DFT results

## the gas-phase ligand exchange SiHCl3 + Si(CH3)3(N(CH3)2) → SiHCl2N(CH3)2 + SiCl(CH3)3
r²SCAN-D4//ωB97X-D3(BJ) results
remark: not checked against measurements; part of the path wasn't followed, so the barrier may be higher
298 K activation enthalpy for the singlet channel measured from the separated-reactant asymptote: 88.7 kJ mol⁻¹

## RuTi (space group Pm-3m), Rh migration by the vacancy mechanism, on Ru's site, paired with a vacancy of Ru
optB86b-vdW on r²SCAN geometries results
remark: not checked against measurements
solute–vacancy binding enthalpy at 0 K (positive when the pair is bound): 0.07 eV

## prereaction complex for the ligand exchange AlH2F(g) + BH3(g) → AlH3(g) + BH2F(g), singlet state
ωB97X-D3(BJ) results
separation of the boron and fluorine atoms between which the reaction forms a bond: 3.29 Å
MBO(B–F) for the bond formed during the reaction: 0.00

## amorphous phase of MgSiO3, reaction Si-O + HCl → Si-Cl + H-O of one molecule with one Si-O bond, at one typical 1.73 Å bond of the attacked SiO4 unit, leaving O shared by 2 Si and 1 Mg, its other bonds at 120° and 132° to this one
PBE0-D3(BJ) on r²SCAN+rVV10 geometries results
remark: a learned potential made the glass
theoretical Γ-point band gap of the cell before the molecule is introduced: 6.18 eV

## hexagonal lanthanum sesquioxide (space group No. 164), C substitutional on La, M_tot = 0 μ_B at q = +1, M_tot = 1 μ_B at q = 0
HSE06 hybrid DFT results
remark: one charge is never the lowest (negative U); from an extrapolated curve; such values missed their lab check
energy released on relaxing charge state 0 from the equilibrium geometry of charge state +1 to its own: 1.09 eV
SHR in charge state 0, from the geometry of charge state +1: 38

## an N vacancy near the interface of Al2SiO5 on GaN(0001), 6.2 Å into the GaN from interface 2, the N face, (000-1), of GaN against Al2SiO5, at a site bonded to 4 Ga
TASK results
remark: one site in one model; a metastable level in HSE06; the same calculation in HSE06 missed its lab check
+3/+2 CTL relative to the GaN VBM: 0.00 eV

## wurtzite zinc monoxide (space group No. 186), Rh substitutional on Zn, charge 0, spin 3/2, about C3v symmetry, nucleus: O with 3 Zn at 1.96 Å and 1 Rh at 2.12 Å, 2.12 Å from the atom with the most spin, mean of 3 alike
HSE06 hybrid DFT results
Np↑ − Np↓ in the atom's PAW sphere: 0.109 electrons

## TS2 (Si(OSiH3)3-OH + NH3, Si–O cleavage, SiO2 cluster model, aq.), 3 further explicit waters, etchant at 1 mol/L, associative path; at this point: 2 H transfers
ωB97M-V/SMD//B3LYP-D4 results
Si–O(leaving group) Wiberg bond index: 0.65
IAO charge on the central Si atom: 1.82 e
q_IAO(leaving O): -0.87 e

## Al at the Σ9 (114)[1-10] symmetric tilt grain boundary in fcc Ir, substitutional at Ir site, 0.8 solute atoms/nm²
r2SCAN meta-GGA results
remark: a lower structure may exist
nearest-neighbor Al-Ir distance (shortest): 2.54 Å
Al solute Bader net charge: 2.26 e
normal expansion relative to the clean grain boundary: -0.02 Å

## Ga-Zn-O in the amorphous phase (Ga:Zn at. ratio 2:1), Ga atom (bonded to 4 O; 3.55 Å from the defect) at an O vacancy holding two H (charge +2; as one H on metal and a hydroxyl; the missing O was bonded to 2 Ga and 1 Zn; nearest metals Ga at 1.7 Å, Zn at 2.0 Å, Ga at 2.5 Å, Zn at 2.9 Å and Ga at 3.1 Å)
r2SCAN meta-GGA results
remark: not checked against measurements; a learned potential made the glass; includes a lasting rearrangement of the glass; without the cell's charged background, about 0.2 eV higher per unit of positive charge; with the core hole its sign may differ
initial-state ΔBE(Ga 1s) vs. the Ga mean in the defect-free film: 0.22 eV
Ga 1s binding energy shift in the initial-state approximation, relative to the same atom without the defect: 0.01 eV

## a shorted capacitor of wurtzite Al0.67Sc0.33N (0001) between Ti-ended TiN(111) electrodes, 8 cation planes thick, ordered alloy with zigzag chains of the rarer cation, rock-salt TiN strained to fit the film, single domain, with Y in place of all the outermost cations at its top interface, polarized away from the top interface
r²SCAN+rVV10 results
remark: not checked against measurements; the electrode is strained by up to 5.6%; carriers spilled into the film in r2SCAN+rVV10, so barriers and fields reflect a pinned band edge, not the interface
change in the top electron barrier on going from the stoichiometric to the off-stoichiometric interface: -1.49 eV

## α-cristobalite SiO2(101) with 4.9 single silanols per nm², Cl atom (in Cl2Sb; bonded to Sb; one of 2 alike) of the adsorbed product of the step O-H* + SbCl3 → O-SbCl2* + HCl, coverage 0.61 per nm²
r²SCAN on r²SCAN+rVV10 geometries results
remark: the product may have lower forms
Bader atomic charge q(Cl) in the electronic ground state: -0.57 e
range (max − min) of Cl 2p3/2 shifts over like atoms in the initial-state approximation: 0.12 eV

## Mo(110) (clean surface), surface Mo atom (bonded to 10 Mo, and to N and Si of the adsorbate; 0.2 Å above the adsorbate-free surface's top heavy atom; one of 2 alike) beside reacted SiH2(NHtBu)2 (split into C8H21N2Si (on Mo) and H (on Mo)), at a coverage of 0.65/nm²
PBEsol ΔSCF on r²SCAN+rVV10 geometries results
remark: its lab check passed, but had no case like this; other products may be lower
BE(Mo 3d5/2) relative to the Fermi edge with single-line experimental calibration: 227.83 eV
Mo 3d5/2 CLS relative to the substrate component: -0.07 eV

## rhenium (Re) (space group No. 194), Cr on a lattice site
optB86b-vdW on r²SCAN geometries results
atomic magnetic moment of chromium: 0 Bohr magnetons

## rutile SnO2(110) with 14.0 H/nm² adsorbed on the clean surface, reaction 1/2 H2(g) → H(surface), periodic surface cell, 1.29 nm² in area
HSE06//r²SCAN+rVV10 results
remark: not checked against measurements; a rebuilt layer, which a real surface needn't reach; electrons probably enter the slab's conduction band, so it's sensitive to the cell and method; sensitive to the slab's thickness
ΔEr averaged over coverage from 0 to this value: -0.50 eV
interval-averaged reaction energy (coverage from 9.3/nm² to the current coverage): -0.20 eV

## monoclinic ZrO2 (space group P21/c), Ti on Zr's site next to a vacancy of O, charge 0, spin 1, on the O site with 3 Zr at a mean 2.09 Å, about C1 symmetry, nucleus: Zr with 6 O at 2.03 to 2.26 Å, 3.39 Å from the atom with the most spin
HSE06 hybrid DFT results
remark: hardly checked against measurements for such a metal; the isotropic part is numerically unsure by about 3 MHz; the isotropic part lacks core polarization
a_iso(⁹¹Zr): -9.93 MHz